First-principles data

| Compound | System | Method | Remark | Result |
|---|---|---|---|---|
| antisite Si (Zr site, 1.1 Å deep) in Si-terminated ZrSi₂(021) | axes c < a < b | r2SCAN+rVV10 on rescaled rev-vdW-DF2 geometries | the same calculation in rev-vdW-DF2 missed its lab check on pure metals | E_sub (Si replacing Zr, solid Si and Zr as references) 3.70 eV |
| the aqueous cleavage of the Si-Si bond of SiH2(OH)-SiH2F (a cluster model of silicon) by OH⁻ | 3 further explicit waters, etchant at 1 mol/L, associative path | ωB97M-V/SMD//B3LYP-D4 | this method missed its lab check | free energy of activation ΔG_act (25 °C, max. rise from reactants or any prior minimum) 43.6 kJ/mol; lg(k/s⁻¹) per bond from Eyring theory at 25 °C and c(etchant) = 1 mol/L 5.2; log k2 (Eyring, per bond, k2 in M⁻¹ s⁻¹, 25 °C, infinite dilution) 7.4 |
| aqueous half-reaction [Ni(OH)3(H2O)3] + e⁻ ⇌ [Ni(OH)3(H2O)3]⁻ | - | LC-ωPBE-D3(BJ)/SMD//B3LYP-D4 with no outer waters and a literature proton hydration energy | the same calculation in ωB97M-V/SMD missed its lab check; the method's mean absolute error on like measurements is 0.44 V | standard potential E° vs. SHE 0.69 V |
| gaseous GeCl2(OH)2 | name: dichlorodihydroxygermane | PBE0-D3(BJ)//ωB97X-D3(BJ) | not checked against measurements | IP_vert 11.46 eV; AIE 10.95 eV; adiabatic electron affinity Eea 1.38 eV; vertical electron detachment energy of the anion 3.40 eV |
| polar orthorhombic (Pca21) ZrO2 with La on 6.25% of the cation sites and compensating vacancies on 1.56% of the O sites, with the dopants filling adjacent cation planes in turn, normal to the polar phase's c axis | stress-free, Zr30La2O63 cell, single domain, axis 1 the long one and 3 along the polarization as counted from fluorite | r²SCAN | not checked against measurements | d33 -2.4 pm/V; d31 -3.2 pm/V; d32 -4.6 pm/V; d15 -3.5 pm/V; d24 9.7 pm/V; film piezoelectric modulus d33,f under substrate clamping, along c -4.79 pm/V |
| amorphous InGaZnO4 (cooled at 3 K/ps) | 13 O atoms (those within 4 Å of the defect) at an O vacancy (charge 0; the missing O was bonded to 1 In, 1 Ga and 2 Zn; nearest metals In at 1.5 Å, Ga at 1.8 Å, Zn at 2.2 Å, Zn at 2.7 Å and Ga at 3.5 Å) | r²SCAN | not checked against measurements; a learned potential made the glass; includes a lasting rearrangement of the glass | mean initial-state O 1s core-level shift (CLS) in binding energy vs. the same atoms without the defect 0.12 eV |
| NH₃/Ge(100)-(2×1)-Cl (one Cl bonded to each dimer atom) | coverage 0.78 per nm², intact | RPBE-D3//r2SCAN+rVV10 | not checked against measurements | adsorption energy, defined as E(adsorbate/surface) − E(surface) − E(free adsorbate) -0.34 eV |
| elementary step Ti(NH)Br* → TiBr* + NH* on TiN(100) with mixed N/Ti termination | - | RPBE//rev-vdW-DF2 | this method puts whole depositions too far uphill | ΔE of reaction with adsorbates at infinite separation 2.23 eV |
| aqueous [Ru(P2O7)(H2O)4]⁻ | octahedral, doublet, ligand bound by 2 phosphoryl O; ligand, in any protonation state: pyrophosphate | B3LYP-D4/C-PCM with no outer waters | - | highest harmonic frequency 3793 cm^-1 |
| the reaction H2O* → OH* + H* on Al-terminated Al3Ta(110) | - | harmonic transition-state theory on r2SCAN+rVV10//rev-vdW-DF2 | the same calculation in rev-vdW-DF2 missed its lab check on barriers | decadic logarithm of the forward rate coefficient in s⁻¹ at 200 °C 8.0; decadic logarithm of the forward rate coefficient in s⁻¹ at 300 °C 8.7; decadic logarithm of the forward rate coefficient in s⁻¹ at 400 °C 9.3; log₁₀(k_−1/s⁻¹), reverse step, per site with θ = 1 for each reacting adsorbate, T = 300 °C 1.4; reactive sticking coefficient at 300 °C (log10) -1.2 |
| a-In–Ga–Zn–O with cation ratio In:Ga:Zn = 1:3:2 | 96 O atoms, defect-free, quenched sample 1 | r²SCAN | such values missed their lab check; a learned potential made the glass | overall mean magnitude of the ¹⁷O NMR quadrupolar coupling C_Q 4.25 MHz; mean absolute ¹⁷O C_Q of the 68 OM3 sites (M = metal) 4.89 MHz; mean absolute ¹⁷O C_Q of the 28 OM4 sites (M = metal) 2.71 MHz |
| wurtzite AlN | interstitial H atom (Hᵢ), charge 0, spin 1/2, about C3v symmetry, nucleus: Al with 4 N at 1.88 to 1.90 Å, 3.96 Å from the atom with the most spin, mean of 3 alike | r2SCAN on HSE06 geometries | this charge is never the stable one | e²qQ/h of ²⁷Al 1.75 MHz; ∫(ρ↑ − ρ↓) dV over the atom's Voronoi cell 0.012 electrons |
| gas-phase EI fragmentation CCl₂ + e⁻ → [CCl]⁺ + Cl + 2e⁻ | - | B2GP-PLYP-D3(BJ)//ωB97X-D3(BJ) | this method's mean absolute error is over its lab check's limit | thermochemical reaction threshold ΔE(0 K) 12.10 eV |
| aqueous-phase Si-N cleavage by HF + H₃PO₄ in Si(NHSiH₃)₂(OH)-NHSiH₃ (SiN cluster model) | 3 further explicit waters, etchant at 1 mol/L, its parts already together, an alternative to the lowest path found, associative path | LC-ωPBE-D3(BJ)/SMD//B3LYP-D4 | this method missed its lab check; ωB97M-V's Si-N barriers are far below those from measured etch rates | free energy of activation ΔG_act (25 °C, max. rise from reactants or any prior minimum) 46.4 kJ/mol |
| outward diffusive transport of B at the mixed Al–Ni termination of NiAl(110) | 1.4 B atoms/nm², from its most stable site up to 2.15 Å deep to that on the surface | RPBE on rescaled rev-vdW-DF2 geometries | not checked against measurements | energy barrier for the entire pathway, neglecting zero-point vibrational energy 0.08 eV |
| SiO₂ on the (0001) and (000-1) surfaces of 4H-SiC | C atom (bonded to 4 Si at 1.85 to 1.88 Å; 4.0 Å into the 4H-SiC from the interface at the Si face (0001) of 4H-SiC) in a stack | HSE | one small model of the interface | ground-state IAO charge of C -1.09 e |